## gas-phase dipolar dissociation e⁻ + ScCl3(py) → ScCl2(py)⁺ + Cl⁻ + e⁻, py: pyridine
B2GP-PLYP-D3(BJ)//ωB97X-D3(BJ) results
remark: not checked against measurements
thermochemical threshold energy at 0 K: 7.52 eV

## gas-phase dissociative ionization e⁻ + YH(NEtMe)2 → YH(NEtMe)⁺ (rearranged) + NEtMe + 2 e⁻
B2GP-PLYP-D3(BJ)//ωB97X-D3(BJ) results
remark: not checked against measurements
thermochemical threshold energy at 0 K: 9.10 eV

## gas-phase dissociative electron attachment e⁻ + NbCl5(NHMe2) → NbCl5⁻ + HNMe2
B2GP-PLYP-D3(BJ)//ωB97X-D3(BJ) results
remark: not checked against measurements
thermochemical threshold energy at 0 K: -1.79 eV

## the gas-phase dissociative ionization e⁻ + WCl5(NMe3) → WCl5 + NMe3⁺ + 2 e⁻
PBE0-D3(BJ)//ωB97X-D3(BJ) results
remark: not checked against measurements
thermochemical threshold energy at 0 K: 8.60 eV

## gas-phase dissociative electron attachment e⁻ + AsH2(hmds) → AsH(hmds)⁻ + H, hmds: bis(trimethylsilyl)amido
PBE0-D3(BJ)//ωB97X-D3(BJ) results
remark: not checked against measurements
thermochemical threshold energy at 0 K: 1.51 eV

## gas-phase dissociative electron attachment e⁻ + NbPhF4 → NbF4⁻ + Ph
B2GP-PLYP-D3(BJ)//ωB97X-D3(BJ) results
remark: not checked against measurements
thermochemical threshold energy at 0 K: 1.39 eV

## gas-phase dissociative electron attachment e⁻ + CrCpF → CrF⁻ + Cp
ωB97M-V//ωB97X-D3(BJ) results
remark: not checked against measurements
thermochemical threshold energy at 0 K: 2.30 eV

## gas-phase dipolar dissociation e⁻ + WOCl4(py) → WOCl3(py)⁺ + Cl⁻ + e⁻, py: pyridine
ωB97M-V//ωB97X-D3(BJ) results
remark: not checked against measurements
thermochemical threshold energy at 0 K: 6.28 eV

## gas-phase dissociative electron attachment e⁻ + Te(NH2)(NHtBu) → Te(NHtBu) + NH2⁻
ωB97M-V//ωB97X-D3(BJ) results
remark: not checked against measurements
thermochemical threshold energy at 0 K: 1.57 eV

## gas-phase ion-pair formation e⁻ + ScCp2(SH) → ScCp2⁺ + SH⁻ + e⁻
ωB97M-V//ωB97X-D3(BJ) results
remark: not checked against measurements
thermochemical threshold energy at 0 K: 6.71 eV

## gas-phase dissociative ionization e⁻ + MgCl(NHtBu) → Mg(NHtBu) + Cl⁺ + 2 e⁻
CCSD(T)//ωB97X-D3(BJ) results
remark: not checked against measurements
thermochemical threshold energy at 0 K: 17.79 eV

## gas-phase ion-pair formation e⁻ + AsMe2(NEtMe) → AsMe(NEtMe)⁺ + CH3⁻ + e⁻
ωB97M-V//ωB97X-D3(BJ) results
remark: not checked against measurements
thermochemical threshold energy at 0 K: 8.83 eV